Computed values

TiVSi4 [P2_1/m], W substituting for vanadium, 1-in-4 replacement
functional: PET-OMat-S (machine-learned potential)
substitution energy: 0.93 eV